TaPt3 in Pm-3m; EAM (force field) (remark: without LO-TO splitting); highest zone-center phonon frequency: 157 cm⁻¹
VF3 in Pm-3m, No. 221; LDA+U (remark: doubtful: the run may have ended in a false, metastable or unconverged electronic or spin state); density of states within about 0.4 eV of the Fermi level: 0.591 states/eV per atom
Cd2HgBe2S5 in R3m, No. 160; HSE06; lowest optical phonon at the zone centre (negative if imaginary): 27.48 cm⁻¹
La4SiSeS2 in P2/m, No. 10; MS-PBEl; density of states within about 0.2 eV of the Fermi level: 0.401 states/eV per atom
Sr3Sc2O5Te in P4/mmm, No. 123; LDA; volume: 16.4 Å³ per atom
RbK2H2F in I4/mmm, No. 139, +1.5% biaxial strain in the (001) plane, other dimensions held; HSE06; calculated smallest direct gap: 4.917 eV
CrAlSe3 in Cmc21; rVV10; volume: 23.0 Å³ per atom
SrPbSO6 in P312, No. 149; r²SCAN (remark: without LO-TO splitting); highest zone-center phonon frequency: 713 cm⁻¹
ScFClI in R3m, No. 160; SevenNet-l3i5+D3(BJ) (machine-learned potential); shear modulus (Hill average): 7.20 GPa; Young's modulus (Hill average): 19.66 GPa; elastic constant C11: 63.97 GPa; elastic constant C12: 53.03 GPa; elastic constant C13: 2.90 GPa; elastic constant C33: 24.85 GPa
Cd2HgSSe2 in P3m1; PBEsol; formation energy: -0.46 eV per atom
MgHfGa2 in P4/mmm, No. 123; PBEsol; formation energy: -0.37 eV per atom
Sc2HfCu2 in P-3m1; TM; volume: 19.0 Å³ per atom
K2Al2Po3Te in Fmm2, No. 42; PBEsol; volume: 32.9 Å³ per atom
ordered In0.5Ga0.5Y2N3 in Cm, No. 8; r²SCAN; formation energy: -1.24 eV per atom
CaRu2Sb2 in I4/mmm, No. 139; HSEsol; volume: 20.9 Å³ per atom
La4AgAl in P4/mmm, No. 123; HSE06; volume: 31.6 Å³ per atom